Compound & Space group & Theory & Threshold energy for direct absorption of 1 per micrometer [eV] & Calculated absorption onset relative to the band gap [eV] & Threshold energy for direct absorption of 10 per micrometer [eV] & Direct optical absorption coefficient α at λ = 589 nm [per μm] & Photovoltaic efficiency limit of a 0.5 μm film from direct optical transitions [%] \\
\hline
LaSeO3F & P21/c, no. 14 & r2SCAN shifted to the HSE06 gap & 5.98 & 0.12 & 6.18 & 0.00 & 0.0 \\
VLi3Se2S2 & Cmm2, no. 35 & r2SCAN+rVV10 shifted to the HSE06 gap & 3.08 & 0.45 & 3.16 & 0.00 & 3.2 \\
PbXe3F18P2 & C2/m, no. 12 & r2SCAN+rVV10 shifted to the HSE06 gap & 4.41 & 0.01 & 4.63 & 0.00 & 0.0 \\
AuBa2O2Br & R-3m, no. 166 & r2SCAN+rVV10 shifted to the HSE06 gap & 3.73 & 0.25 & 4.93 & 0.00 & 0.8 \\